First-principles data

We ran DFT-r2SCAN on orthorhombic NbPS in #71 and found that its DOS within ~0.4 eV of E_F is 0.490 states/eV per atom. We ran optB88-vdW on trigonal TaWSSe3 in #156 and found that its DOS within ~0.4 eV of E_F is 0.355 states/eV per atom. When a Hg substitutional on Al (site 2 of 2) in D022 TiAl3 (substituted fraction x = 1/27) is calculated with DFT-PBEsol, the DOS within ~0.4 eV of E_F is 0.476 states/eV per atom. When a neutral H interstitial in A15 Nb3Pb (simulation box of 32 atoms) is calculated with WC, the DOS within ~0.4 eV of E_F is 1.099 states/eV per atom. When a neutral H interstitial in Hf4ZrN5 in C2/m (30-atom cell) is calculated with DFT-PBEsol, the DOS within ~0.4 eV of E_F is 0.290 states/eV per atom. When monoclinic Ti3CN2 in #12 is calculated with vdW-DF-C09, the DOS within ~0.4 eV of E_F is 0.338 states/eV per atom. We ran DFT-r2SCAN on orthorhombic AlIn2GaTe3Se in #71 and found that its DOS within ~0.4 eV of E_F is 0.362 states/eV per atom. When an Ir substitutional on Co (next to 2 Co, 5 Cu and 5 Ni) in monoclinic CoNiCu2 in #8 (substituted fraction x = 1/6) is calculated with r²SCAN+rVV10, the DOS within ~0.4 eV of E_F is 0.699 states/eV per atom, the spin polarization near E_F is -53.80 % and the largest local spin magnetic moment μ_spin is 2.023 μB. We ran revPBE on a substitutional Pb dopant in bcc In (substituted fraction x = 1/32) (remark: doubtful: the k-mesh, or the interpolation on it, may be too coarse) and found that its DOS within ~0.4 eV of E_F is 0.572 states/eV per atom. We ran AM05 on Au substituting for Pd in LiPd2Sn in Fm-3m (1 in 16) and found that its DOS within ~0.4 eV of E_F is 0.392 states/eV per atom. When ZrMo2S6 in Cm is calculated with PBE+D3(BJ), the DOS within ~0.4 eV of E_F is 0.502 states/eV per atom. When rock-salt ZrC in #225 is calculated with DFT-PBEsol, the DOS within ~0.4 eV of E_F is 0.163 states/eV per atom. We ran DFT (LDA) on a neutral Zr self-interstitial in monoclinic HfZr4C2N3 in #8 (simulation box of 30 atoms) and found that its DOS within ~0.4 eV of E_F is 0.278 states/eV per atom. When Pd3Ag2CuSn2 in Pmm2 is calculated with optB88-vdW, the DOS within ~0.4 eV of E_F is 0.395 states/eV per atom. When a neutral missing N atom (next to 5 Hf and 1 Ti) in tetragonal Hf2TiN3 in #139 (simulation box of 30 atoms) is calculated with DFT-PBE, the DOS within ~0.4 eV of E_F is 0.374 states/eV per atom. We ran r²SCAN+rVV10 on a substitutional Si dopant in rhombohedral Sb (substituted fraction x = 1/32) (remark: doubtful) and found that its DOS within ~0.4 eV of E_F is 0.154 states/eV per atom. When a neutral O vacancy (next to 3 Nb) in NbWO4 in P-6m2 (24-atom cell) is calculated with PBE+D3(BJ) (remark: doubtful), the DOS within ~0.4 eV of E_F is 0.332 states/eV per atom. When a neutral Hf vacancy in TiP-type HfP in P63/mmc (32-atom cell) is calculated with DFT-PBEsol, the DOS within ~0.4 eV of E_F is 0.324 states/eV per atom. We ran DFT-r2SCAN on Cd substituting for Ga in SrCu2Ga in R-3m (25% Cd) and found that its DOS within ~0.4 eV of E_F is 0.441 states/eV per atom. When monoclinic HfZr2Ti3H6 in #6 is calculated with vdW-DF-cx, the DOS within ~0.4 eV of E_F is 0.598 states/eV per atom and the ΔH_mix relative to ZrTiH2 (Pm) and HfTiH2 (Pm) is 1.550 meV/atom. When a neutral H interstitial in trigonal Al6N5P in #156 (simulation box of 36 atoms) is calculated with DFT-PBEsol (remark: doubtful), the DOS within ~0.4 eV of E_F is 0.089 states/eV per atom. We ran DFT-PBE on a H substitutional on C in cubic Na5C3N6 in #229 (substituted fraction x = 1/6) (remark: doubtful) and found that its DOS within ~0.4 eV of E_F is 0.588 states/eV per atom. Measurements on La2NiO4 (phase not stated) find an ordered moment of 1.68 μB (for Ni, neutron diffraction). When orthorhombic La2NiO4 in #69 is calculated with DFT-PBEsol, the DOS within ~0.4 eV of E_F is 0.400 states/eV per atom, the spin polarization near E_F is -55.47 % and the largest local spin magnetic moment μ_spin is 0.695 μB. We ran DFT-PBE on neutral Al on the Cu site in tetragonal CoCuAl2 in #123 (simulation box of 32 atoms) and found that its DOS within ~0.4 eV of E_F is 0.374 states/eV per atom, its spin polarization near E_F is -4.60 % and its largest local spin magnetic moment μ_spin is 0.505 μB. When a neutral S vacancy (site 1 of 3) in Ta2PdS6 in C2/m (27-atom cell) is calculated with PBE+D3(BJ), the DOS within ~0.4 eV of E_F is 0.247 states/eV per atom. When IrCuAl4 in R-3m is calculated with r²SCAN+SOC, the DOS within ~0.4 eV of E_F is 0.348 states/eV per atom. When a substitutional B dopant in cubic Ge in #206 (substituted fraction x = 1/32) is calculated with GFN1-xTB (tight binding), the DOS within ~0.4 eV of E_F is 0.199 states/eV per atom. When a neutral missing N atom (site 3 of 5) in trigonal In6N5P in #156 (simulation box of 36 atoms) is calculated with DFT (LDA), the DOS within ~0.4 eV of E_F is 0.129 states/eV per atom. We ran DFT-PBE on a Zn substitutional on Al in tetragonal SiAl2 in #139 (substituted fraction x = 1/18) and found that its DOS within ~0.4 eV of E_F is 0.412 states/eV per atom. We ran SCAN on an O substitutional on N (site 1 of 6) in trigonal TaW5N6 in #156 (O doping level: 16.7%) and found that its DOS within ~0.4 eV of E_F is 0.647 states/eV per atom. We ran SCAN on trigonal NbWAl10 in #149 (remark: doubtful) and found that its DOS within ~0.4 eV of E_F is 0.275 states/eV per atom. We ran DFT-PBEsol on trigonal Zr10AlGaSn6 in #162 and found that its DOS within ~0.4 eV of E_F is 0.601 states/eV per atom and its ΔH_mix relative to Zr5AlSn3 (P63/mcm) and Zr5GaSn3 (P63/mcm) is 0.926 meV/atom.